Calculated properties

| Compound | Case | Method | Remark | Result |
|---|---|---|---|---|
| Si30C10O55H30 supercell representing OSG (SiCOH) with 1 terminal methyl per 3 Si | reaction Si-O + CH3OH → Si-OCH3 + H-O of one molecule with one Si-O bond, at one 1.62 Å bond picked as typical, with the attacked Si bonded to 4 O, and the leaving O to 2 Si at an angle of 136° to the bond | transition-state theory on r2SCAN+rVV10 | not checked against measurements; the glass is a bond-switching model; the highest of 2 saddles; no tunnelling or back reaction | log10 of the prefactor in s⁻¹ (including the zero-point term, 900 °C) 12.4 |
| Si4O5N2 in the amorphous state | reaction Si-N + HBr → Si-Br + H-N of one molecule with one Si-N bond, at one 1.62 Å bond picked for a low transition state, with the attacked Si bonded to 4 N, and the leaving N to 2 Si at an angle of 142° to the bond | transition-state theory on r2SCAN+rVV10 | not checked against measurements; a learned potential made the glass; the highest of 2 saddles; the attacked bond doesn't fully break; no tunnelling or back reaction | log10 of the prefactor in s⁻¹ (including the zero-point term, 900 °C) 11.8 |
| amorphous SiOₓ with x = 1.5 (modelled as Si44O66) | reaction Si-Si + HCl → Si-Cl + H-Si of one molecule with one Si-Si bond, at one 2.42 Å bond picked for a low product, with the attacked Si bonded to 2 O and 2 Si, and the leaving Si to 2 O and 2 Si at angles of 102°, 111° and 117° to the bond | transition-state theory on r2SCAN+rVV10 | not checked against measurements; the glass is a bond-switching model; other bonds change too; the highest of 3 saddles; no tunnelling or back reaction | log10 of the prefactor in s⁻¹ (including the zero-point term, 25 °C) 12.1; log10 of the rate constant in s⁻¹ (once the molecule is beside the bond, 400 °C) -0.6; log10 of the rate per bond in s⁻¹ (in equilibrium with the gas at 1 bar, 400 °C) -6.3; log10 of the prefactor in s⁻¹ (including the zero-point term, 400 °C) 12.0; log10 of the rate constant in s⁻¹ (once the molecule is beside the bond, 900 °C) 4.7; log10 of the rate per bond in s⁻¹ (in equilibrium with the gas at 1 bar, 900 °C) -1.4 |
| borosilicate glass with an atomic ratio B:Si = 4:15 (modeled as Si30B8O72) | reaction Si-O + HCl → Si-Cl + H-O of one molecule with one Si-O bond, at one 1.62 Å bond picked for a low transition state, with the attacked Si bonded to 4 O, and the leaving O to 2 Si at an angle of 127° to the bond | transition-state theory on r2SCAN+rVV10 | not checked against measurements; the glass is a bond-switching model; rough, as the saddle's unstable mode wasn't resolved; no tunnelling or back reaction | log10 of the prefactor in s⁻¹ (including the zero-point term, 900 °C) 11.1 |
| As2Se3 in the amorphous state | reaction Se-Se + H2O → Se-OH + H-Se of one molecule with one Se-Se bond, at one 2.36 Å bond picked for a low product, with the attacked Se bonded to 1 Se and 1 As, and the leaving Se to 1 Se and 1 As at an angle of 108° to the bond | transition-state theory on r2SCAN+rVV10 | not checked against measurements; a learned potential made the glass; other bonds change too; the highest of 2 saddles; a higher saddle may lie on the way; no tunnelling or back reaction | log10 of the prefactor in s⁻¹ (including the zero-point term, 900 °C) 11.6 |
| a-SiOₓ (x = 1.75, Si40O70 model) | reaction Si-O + H2 → Si-H + H-O of one molecule with one Si-O bond, at one 1.65 Å bond picked for a low transition state, with the attacked Si bonded to 3 O and 1 Si, and the leaving O to 2 Si at an angle of 135° to the bond | transition-state theory on r2SCAN+rVV10 | not checked against measurements; the glass is a bond-switching model; no tunnelling or back reaction | log10 of the prefactor in s⁻¹ (including the zero-point term, 900 °C) 10.2 |
| a-SiC:H with 42 at.% H (modeled as Si40C44H60) | reaction Si-CH3 + CH3OH → Si-OCH3 + CH4 of one molecule with one Si-CH3 bond, at one 1.89 Å bond picked for a low product, with the attacked Si bonded to 4 C, and the leaving C to 3 H and 1 Si at angles of 104°, 109° and 122° to the bond | transition-state theory on r2SCAN+rVV10 | not checked against measurements; the glass is a bond-switching model; no tunnelling or back reaction | log10 of the prefactor in s⁻¹ (including the zero-point term, 900 °C) 12.3 |
| GeSe2 in the amorphous state | reaction Ge-Se + H2O → Ge-OH + H-Se of one molecule with one Ge-Se bond, at one 2.4 Å bond picked for a low product, with the attacked Ge bonded to 4 Se, and the leaving Se to 1 Se and 1 Ge at an angle of 108° to the bond | transition-state theory on r2SCAN+rVV10 | not checked against measurements; a learned potential made the glass; a higher saddle may lie on the way; no tunnelling or back reaction | log10 of the prefactor in s⁻¹ (including the zero-point term, 25 °C) 12.5; log10 of the rate constant in s⁻¹ (once the molecule is beside the bond, 400 °C) 4.6; log10 of the rate per bond in s⁻¹ (in equilibrium with the gas at 1 bar, 400 °C) -1.3; log10 of the prefactor in s⁻¹ (including the zero-point term, 400 °C) 12.0; log10 of the rate constant in s⁻¹ (once the molecule is beside the bond, 900 °C) 7.6; log10 of the rate per bond in s⁻¹ (in equilibrium with the gas at 1 bar, 900 °C) 1.4 |